DFT-HSE06 gives rhombohedral LaSSeTl (#160) a calculated band gap of 2.35 eV.

DFT-HSE06 predicts that tetragonal FePtSb₂Ti₂ (#122) has a calculated least direct gap of 1.62 eV, a calculated band gap with spin-orbit coupling of 1.55 eV and a calculated least direct gap with spin-orbit coupling of 1.57 eV.